Calculated properties

1. hcp Gd (P63/mmc): revPBE net moment 7.82 μB per atom [experimental value: saturation moment per atom = 7.63 μB (0 K)]
2. Sn, (100) film, about 12 Å thick, with In for the outermost Sn: PBE+SOC (remark: doubtful: the k-mesh, or the interpolation on it, may be too coarse) density of states within about 0.2 eV of the Fermi level 0.530 states/eV per atom
3. CoNiGeSi(010) surface (Pmc2_1), 17.7 Å thick film: r²SCAN computed band gap 0.00 eV
4. TiMoN2 (P-6m2), (11-20) surface, 4.3 Å film: GGA-PBEsol surface energy 2.50 J/m²
5. Cu4OSe(110) surface (P-43m), 9.9 Å thick film: MACE-MPA-0 (machine-learned potential) surface energy 0.23 J/m²
6. SnPbS2, (110) surface slab, ≈12-Å-thick layer, film plane {100} in the underlying cubic frame: rev-vdW-DF2 computed band gap 1.01 eV
7. Y3Sc2InP6 (P3m1), neutral Y vacancy (site 3 of 3), 48-atom supercell: LDA density of states within about 0.4 eV of the Fermi level 0.307 states/eV per atom
8. Bi2O2Se (I4/mmm): WC computed band gap 0.45 eV
9. ordered Hf0.5Zr0.5N (P4/mmm), C incorporated on the N sublattice (next to 2 Hf and 4 Zr), 1-in-16 doping, with +1% equibiaxial strain parallel to (001): SevenNet-l3i5 (machine-learned potential) substitution energy 1.41 eV
10. HfWN2(11-20) surface (P-6m2), 4.4 Å thick film: GGA-PBE (remark: doubtful: it includes the strain energy of another functional's geometry) surface energy 2.58 J/m²
11. NiCu, (100) film, about 8 Å thick ({111} on the underlying cubic axes), with Ag for the outermost Cu: WC (remark: doubtful) net moment 0.15 μB per atom
12. In2Ga4Se3S3 (Cm), Si incorporated on the Ga sublattice (next to 1 In, 2 S and 1 Se), 25% Si-doped: r2SCAN+D3(BJ) lattice constant a 18.94 Å, lattice constant b 3.937 Å, lattice constant c 8.196 Å, mean distance from the doped site to its 4 nearest neighbours 2.354 Å, change in volume per atom -0.249 %
13. PtNiAl2(100) surface (Pmn2_1), 4.1 Å thick film: GGA-PBEsol (remark: doubtful) density of states within about 0.2 eV of the Fermi level 0.380 states/eV per atom
14. GeSi4C5 (P3m1), Ga substituting for Ge, 1 in 4: GGA-PBE (remark: doubtful) substitution energy 1.11 eV
15. ordered Hf0.5Zr0.25Ti0.25O2 (Cm), neutral Ti-on-Hf antisite (site 1 of 2), 36-atom supercell: GGA-PBE mean outward shift of the defect site's first shell of neighbours -0.077 Å, largest shift of a host atom 0.123 Å
16. TiW2HfSi4 (Pmm2), Ge substituting for Si (next to 2 Hf, 6 Si, 1 Ti and 3 W), 25% Ge: LDA (remark: doubtful: the cells may differ in a second way, such as a distortion that only some of them made, so their differences needn't come from the stated change) density of states within about 0.4 eV of the Fermi level 0.495 states/eV per atom
17. BiSbTe3, sheet: HSE computed widest gap near the Fermi level 1.211 eV, computed gap between filled and empty levels 1.211 eV
18. Ga3Se2S (Cm), sheet, 2 layers: HSE06@PBE computed band gap 2.42 eV
19. H4FeMnO4 (P2/m), Al incorporated on the Mn sublattice, 1 out of 4: r2SCAN+rVV10 (remark: not the ground state; doubtful: it includes the strain energy of another functional's geometry) substitution energy -1.26 eV
20. GeSi2(11-20) surface (P3m1), 5.9 Å film with H-terminated surfaces: LDA electron affinity 3.49 eV
21. CoNiAl2 (P4/mmm): GGA-PBE density of states within about 0.2 eV of the Fermi level 0.458 states/eV per atom, mean Fermi velocity 4.923 10⁵ m/s, spin polarisation near the Fermi level 21.99 %, largest spin moment on one atom 0.529 μB
22. WMo (Cmme), (010) surface, 4.4 Å film: GGA-PBEsol surface energy 3.18 J/m²
23. Li6VCl8 Suzuki phase, neutral Cl vacancy (5-fold site), 30-atom supercell: GGA-PBE computed widest gap near the Fermi level 2.979 eV, computed gap between filled and empty levels 0.992 eV
24. Mg3TeO6 (R-3): GGA-PBEsol static permittivity 9.0